First-principles data

Compound & Case & Method & Remark & Average length of the stretching bonds [Å] \\
\hline
alpha-cristobalite SiO$_2$ (101) surface carrying 4.9 × 10¹⁴ single silanols/cm² & band of the O-H stretch of weakly hydrogen-bonded OH bonded to Si (one mode per cell) at the reacting site after the step O-HfI3* + H → O-HfI2* + HI (earlier: HfI4 binds at O-H and loses I as HI), 1.6 nm² cell & rev-vdW-DF2 & the product may have lower forms & 0.985 \\